Within PET-MAD-S 1.6+D3(BJ) (machine-learned potential), Ga4Te3Se [P-6m2] is found to have a ΔHf of -0.48 eV atom⁻¹.
Within RPBE, TaNbSb2 [Imm2] (remark: doubtful: it includes the strain energy of another functional's geometry) is found to have a ΔHf of -0.01 eV atom⁻¹.
Within PBE+D3, Ga4PAs2Sb [Pm] is found to have a ΔHf of -0.30 eV atom⁻¹.
Within rev-vdW-DF2, HfGeTe4 [Cmc21] is found to have a ΔHf of -0.46 eV atom⁻¹.
Within optB88-vdW, ZrW4N5 [I4/m] is found to have a ΔHf of -0.65 eV atom⁻¹.
Ag3CuCo2Sn2 [Amm2] was studied in r²SCAN (remark: doubtful: it includes the strain energy of another functional's geometry), where its ΔHf equals 0.26 eV atom⁻¹.
Zr3N2 [R3m] was studied in PBEsol, where its ΔHf equals -1.54 eV atom⁻¹.
Within LDA, Mo6LiS8 [R-3] is found to have a ΔHf of -1.03 eV atom⁻¹.
Within rev-vdW-DF2, PbSnNF [Amm2] is found to have a ΔHf of -0.58 eV atom⁻¹.
GaInAsSb [Pmm2] was studied in PBEsol, where its ΔHf equals -0.13 eV atom⁻¹.
AlBN2 [Pmmn] was studied in PET-OMat-S (machine-learned potential) (remark: doubtful: it includes the strain energy of another functional's geometry), where its ΔHf equals -0.90 eV atom⁻¹.
Within PBE, SnC8Si [Cm] is found to have a ΔHf of 0.80 eV atom⁻¹.
Al2NP [P-6m2] was studied in r2SCAN+D3(BJ), where its ΔHf equals 0.08 eV atom⁻¹.
Within AM05, MnPdCo2Ni4 [Pmm2] (remark: doubtful: it includes the strain energy of another functional's geometry) is found to have a ΔHf of 0.04 eV atom⁻¹.
ZrW2N3 [P-3m1] was studied in PBEsol, where its ΔHf equals -0.65 eV atom⁻¹.
Ga2Sb2SeTe5 [Pm] was studied in LDA (remark: doubtful: it includes the strain energy of another functional's geometry), where its ΔHf equals -0.16 eV atom⁻¹.
Within SevenNet-l3i5 (machine-learned potential), Cd4CuGaO6 [P2/m] is found to have a ΔHf of -0.99 eV atom⁻¹.
W2Mo [I4/mmm] was studied in PET-OMat-S (machine-learned potential), where its ΔHf equals -0.01 eV atom⁻¹.
SnGeS2 [P4/mmm] was studied in PBE, where its ΔHf equals -0.29 eV atom⁻¹.
Within r²SCAN, NbReS2Se2 [P-6m2] (remark: doubtful: it includes the strain energy of another functional's geometry) is found to have a ΔHf of -0.63 eV atom⁻¹.
In experiments on MoN (phase not stated), the formation enthalpy is -70 kJ/mol. Within LDA, MoN (molybdenum mononitride) [P63/mmc] is found to have a ΔHf of -0.84 eV atom⁻¹.
Within rVV10, WMo3S8 [P-6m2] is found to have a ΔHf of -0.95 eV atom⁻¹.
Within PBE+D3(BJ), CdHgBr4 [C2/m] is found to have a ΔHf of -0.85 eV atom⁻¹.
Within r2SCAN+D3(BJ), Hf3TiSe8 [C2/m] is found to have a ΔHf of -1.49 eV atom⁻¹.